{"formula": "AlB2-type magnesium diboride", "case": "dilute Nb impurity", "xc": "r²SCAN", "enthalpy of solution of Nb substituting for Mg [eV]": -2.12, "ΔH_sol(Nb on Mg site) at saturation [eV]": 0.22, "change in supercell volume on replacing one magnesium atom with niobium [Å3]": -1.6, "binding energy E_bind of the Nb–vacancy pair (Nb on the Mg sublattice) [eV]": -0.27}